Simulation summary

Pa3Mn2Al3 (Cmcm) by r2SCAN -> density 9.06 g/cm³, energy above competing phases 158 meV/atom, cohesive energy 4.67 eV/atom, states at Fermi level 0.94 per eV per atom
Ag8Al7IrO16 (P-3m1) by r2SCAN -> density 6.90 g/cm³, energy above competing phases 31 meV/atom, cohesive energy 5.11 eV/atom
Y2HfO5 (Cmcm) by r2SCAN -> density 5.85 g/cm³, energy above competing phases 51 meV/atom, cohesive energy 7.43 eV/atom
Mg4Rh3Zn (I4/mmm) by r2SCAN -> density 6.49 g/cm³, energy above competing phases 14 meV/atom, cohesive energy 3.53 eV/atom, states at Fermi level 0.26 per eV per atom
Fe(C2H2N9)2·4H2O (P21/c) by r2SCAN+rVV10 -> density 2.05 g/cm³, energy above competing phases 227 meV/atom, cohesive energy 4.36 eV/atom
CsHg3 (P63/mmc) by r2SCAN+rVV10 -> density 8.79 g/cm³, energy above competing phases 23 meV/atom, cohesive energy 0.99 eV/atom, states at Fermi level 0.51 per eV per atom
Dion–Jacobson layered perovskite CsBiNb2O7 by r2SCAN -> density 6.19 g/cm³, energy above competing phases -5 meV/atom, cohesive energy 5.75 eV/atom
CaCo2Si3 (Cmcm) by r2SCAN+rVV10 -> density 4.75 g/cm³, energy above competing phases 16 meV/atom, cohesive energy 4.97 eV/atom, states at Fermi level 0.31 per eV per atom
CdGaSnSb3 (Imm2) by r2SCAN+rVV10 -> density 5.68 g/cm³, energy above competing phases 47 meV/atom, cohesive energy 2.76 eV/atom, states at Fermi level 0.03 per eV per atom
In6Al7 (R-3m) by r2SCAN -> density 5.37 g/cm³, energy above competing phases 138 meV/atom, cohesive energy 2.90 eV/atom, states at Fermi level 0.39 per eV per atom
Y4Pt2GeAs (Pm) by r2SCAN -> density 8.15 g/cm³, energy above competing phases 79 meV/atom, cohesive energy 5.63 eV/atom, states at Fermi level 0.48 per eV per atom
YPd2Al3 (P6/mmm) by r2SCAN -> density 6.07 g/cm³, energy above competing phases -35 meV/atom, cohesive energy 4.75 eV/atom, states at Fermi level 0.37 per eV per atom
Mg4RuIn8Sn3As16 (I-4m2) by HSEsol -> density 5.17 g/cm³, energy above competing phases 102 meV/atom
CaPd3Sb2 (C2/m) by r2SCAN -> density 8.05 g/cm³, energy above competing phases -10 meV/atom, cohesive energy 3.99 eV/atom, states at Fermi level 0.40 per eV per atom
Ti3Ge2 (P4/mbm) by PBEsol -> density 6.14 g/cm³, energy above competing phases 43 meV/atom, states at Fermi level 0.85 per eV per atom
GaMoO3 (P21/m) by r2SCAN+U+rVV10 -> density 5.67 g/cm³, energy above competing phases 92 meV/atom
OsGa3 (P42/mnm), no spin by r2SCAN -> density 9.30 g/cm³, cohesive energy 4.45 eV/atom
Ru3Ir (Fm-3m) by r2SCAN -> density 14.11 g/cm³, energy above competing phases 582 meV/atom, cohesive energy 5.98 eV/atom, states at Fermi level 1.09 per eV per atom
herzenbergite (SnS) by r2SCAN+rVV10 -> density 5.10 g/cm³, energy above competing phases -87 meV/atom, cohesive energy 3.79 eV/atom; vs measured: density 5.22 g/cm³ (orthorhombic, 298 K), cohesive energy 682 kJ/mol (heats of formation)
Ni15RhSi8O32 (P-1) by r2SCAN+U -> density 5.41 g/cm³, energy above competing phases 31 meV/atom
Ba3BiO (Pm-3m) by r2SCAN+rVV10 -> density 6.68 g/cm³
NiZn4 (I4/m) by r2SCAN -> density 8.26 g/cm³, energy above competing phases 47 meV/atom, cohesive energy 2.23 eV/atom, states at Fermi level 0.23 per eV per atom
W2CuAl5 (P4/mmm) by PBEsol -> density 8.16 g/cm³, energy above competing phases 36 meV/atom, states at Fermi level 0.12 per eV per atom
NaGeTaO5 (C2/c) by r2SCAN -> density 5.77 g/cm³, energy above competing phases -10 meV/atom, cohesive energy 5.89 eV/atom